| formula | symmetry | case | method | remark | result | observed |
|---|---|---|---|---|---|---|
| ordered BaHf0.5Zr0.5O3 | Fm-3m, no. 225 | at 6 GPa | PBE | doubtful | reciprocal of the direction-averaged inverse hole effective mass 1.186 m_e | - |
| gamma-CuBr | F-43m | - | PBEsol | - | reciprocal of the direction-averaged inverse hole effective mass 0.360 m_e | hole mass 1.4 m_e (weighted average) |
| TiO2 (titanium(IV) oxide) | P3_121, no. 152 | - | mBJ | doubtful | reciprocal of the direction-averaged inverse hole effective mass 2.371 m_e | TiO2 (anatase, I41/amd): hole mass 0.8 m_e |
| ordered Ba0.5Sr0.5FCl | Imma, no. 74 | -0.75% uniaxial strain along [001] | r2SCAN | - | reciprocal of the direction-averaged inverse hole effective mass 1.643 m_e; elastic strain energy 0.209 meV per atom; tension-positive uniaxial stress -0.308 GPa | - |
| Ti4Pt3NiGe4 | R3m, no. 160 | +3% biaxial strain in the (0001) plane | r2SCAN | - | reciprocal of the direction-averaged inverse hole effective mass 0.661 m_e; elastic strain energy 27.14 meV per atom; half-trace of the in-plane stress tensor (compression negative) 8.403 GPa | - |
| Mg6ZnS7 | R-3m, no. 166 | - | PBEsol | - | reciprocal of the direction-averaged inverse hole effective mass 0.863 m_e | - |
| KLaHfTiO6 | F-43m | - | PBEsol | doubtful | reciprocal of the direction-averaged inverse hole effective mass 1.281 m_e | - |
| ordered GaP0.25As0.75 | Amm2, no. 38 | +1.2% uniaxial strain along [100] | PBE | - | reciprocal of the direction-averaged inverse hole effective mass 0.069 m_e; elastic strain energy 1.051 meV per atom; tension-positive uniaxial stress 1.286 GPa | - |
| MgZnO2 | P3m1 | +1.6% uniaxial strain along [0001], other dimensions held | PBE+D3 | - | reciprocal of the direction-averaged inverse hole effective mass 0.960 m_e | - |
| ordered Cd0.25Zn0.75Se | Cm, no. 8 | at 12 GPa | PBE+D3(BJ) | - | reciprocal of the direction-averaged inverse hole effective mass 0.299 m_e | - |
| Cd2SSe | Cm | - | PBE | - | reciprocal of the direction-averaged inverse hole effective mass 0.277 m_e | - |
| PbCdS2 | I4/mcm, no. 140 | on the lattice of PbHgS2 | PBE | - | reciprocal of the direction-averaged inverse hole effective mass 0.352 m_e | - |